{"formula": "a free-standing (101) film of 3 cation layers cut from tetragonal (P42/nmc) Hf0.5Zr0.5O2", "case": "indexed on a 3.6 × 3.6 × 5.2 Å cell, Hf and Zr in alternate planes, bare", "xc": "HSE06 on r2SCAN+rVV10 geometries", "remark": "not checked against measurements; it may have no barrier to the lower form; only metastable", "surface energy (mean of both faces) [J/m²]": 1.17, "energy relative to the bulk monoclinic (P21/c) phase [meV per cation]": 672.4, "magnitude of the difference between its faces' vacuum levels [eV]": 0.03}
{"formula": "m-ZrO2 (-111) slab in vacuum (P21/c, 5 cation layers)", "case": "4 O adsorbed as peroxide per 44 Å² cell on each surface", "xc": "r2SCAN on r2SCAN+rVV10 geometries", "remark": "not checked against measurements", "surface energy (mean of both faces, relative to the crystal and free O2 at 0 K) [J/m²]": 2.09, "energy relative to the bulk monoclinic (P21/c) phase and free O2 at 0 K [meV per cation]": 577.8, "energy change from the bare film (per O added as a peroxide, taking up O2, negative if favorable) [eV]": 0.655, "magnitude of the difference between its faces' vacuum levels [eV]": 0.00}
{"formula": "a free-standing (100) film of 6 cation layers cut from polar orthorhombic (Pca21) HfO2", "case": "polar axis c, with 4 H2O taken up on each face per 25 Å² cell", "xc": "HSE06 on r2SCAN+rVV10 geometries", "remark": "the same calculation in r2SCAN+rVV10 missed its lab check", "surface energy (mean of both faces, relative to the crystal and free H2O at 0 K) [J/m²]": -0.73, "energy change from the bare film (per H2O taken up, negative if favorable) [eV]": -0.890}